Simulation summary

hexagonal Hf(0001)/cubic Cs2GeF6(111) interface | r2SCAN+rVV10 (remark: this method failed a lab check: work of separation) | work of separation W_sep 1.64 J m-2
pyrite-type PtAs2(100)/cubic BaSnO3(110) interface, coincidence cell 3 | r2SCAN+rVV10 | work of separation W_sep 1.18 J m-2 | closest atomic contact across the interface 1.82 Å | interface dipole 0.610 eV
P63/mmc Pm(0001) on Pnma NiGe(001) | r2SCAN+rVV10 | work of separation W_sep 3.04 J m-2 | closest atomic contact across the interface 2.63 Å | contact potential difference Φ(Pm) − Φ(NiGe) -1.27 eV
Fm-3m Pd(111) on P63/mmc Co(0001) | r2SCAN+rVV10 | work of separation W_sep 4.37 J m-2 | closest atomic contact across the interface 2.37 Å | contact potential difference Φ(Pd) − Φ(Co) 0.150 eV